{"compound": "TlTaO3", "space_group": "Pm-3m", "method": "r2SCANh", "remark": "without LO-TO splitting", "highest phonon wavenumber at q = 0 (without LO–TO splitting) [1/cm]": 439}
{"compound": "CaSn(CO3)2", "space_group": "R-3", "method": "DFT-HSE06", "remark": "without LO-TO splitting", "highest phonon wavenumber at q = 0 (without LO–TO splitting) [1/cm]": 1463}
{"compound": "FeTi6SbO16", "space_group": "C2/m", "method": "DFT-r2SCAN", "remark": "without LO-TO splitting", "highest phonon wavenumber at q = 0 (without LO–TO splitting) [1/cm]": 804}
{"compound": "rubidium lead fluoride", "space_group": "R3c", "method": "DFT-r2SCAN", "remark": "without LO-TO splitting", "highest phonon wavenumber at q = 0 (without LO–TO splitting) [1/cm]": 397}
{"compound": "lead orthosilicate", "space_group": "P21/c", "method": "B3LYP", "remark": "without LO-TO splitting", "highest phonon wavenumber at q = 0 (without LO–TO splitting) [1/cm]": 899}
{"compound": "Ti9SiO20", "space_group": "Cmmm", "method": "r2SCANh", "remark": "without LO-TO splitting", "highest phonon wavenumber at q = 0 (without LO–TO splitting) [1/cm]": 842}
{"compound": "InGeSiP", "space_group": "Pmm2", "method": "r2SCAN+rVV10", "remark": "without LO-TO splitting", "highest phonon wavenumber at q = 0 (without LO–TO splitting) [1/cm]": 447}
{"compound": "KNa2AgAu2Se3", "space_group": "C2/m", "method": "r2SCANh", "remark": "without LO-TO splitting", "highest phonon wavenumber at q = 0 (without LO–TO splitting) [1/cm]": 244}
{"compound": "SrAcGaTiO6", "space_group": "F-43m", "method": "PBE0", "remark": "without LO-TO splitting", "highest phonon wavenumber at q = 0 (without LO–TO splitting) [1/cm]": 813}
{"compound": "CuAl4O8H3", "space_group": "P-6m2", "method": "DFT-r2SCAN", "remark": "without LO-TO splitting", "highest phonon wavenumber at q = 0 (without LO–TO splitting) [1/cm]": 1984}
{"compound": "Rb2HfO3", "space_group": "Pnma", "method": "r2SCAN0", "remark": "without LO-TO splitting", "highest phonon wavenumber at q = 0 (without LO–TO splitting) [1/cm]": 820}
{"compound": "NiAs2O4", "space_group": "P42/mbc", "method": "r2SCAN+U", "remark": "without LO-TO splitting", "highest phonon wavenumber at q = 0 (without LO–TO splitting) [1/cm]": 826}
{"compound": "Sr2BeSi2O7", "space_group": "P-421m", "method": "DFT-r2SCAN", "remark": "without LO-TO splitting", "highest phonon wavenumber at q = 0 (without LO–TO splitting) [1/cm]": 994}
{"compound": "KMgAsO4", "space_group": "P63", "method": "DFT-r2SCAN", "remark": "without LO-TO splitting", "highest phonon wavenumber at q = 0 (without LO–TO splitting) [1/cm]": 927}
{"compound": "Na2BiInSe4", "space_group": "P2/c", "method": "DFT-r2SCAN", "remark": "without LO-TO splitting", "highest phonon wavenumber at q = 0 (without LO–TO splitting) [1/cm]": 210}
{"compound": "Na9Li3Fe6(PO4)8", "space_group": "R3", "method": "r2SCAN+U", "remark": "without LO-TO splitting", "highest phonon wavenumber at q = 0 (without LO–TO splitting) [1/cm]": 1126}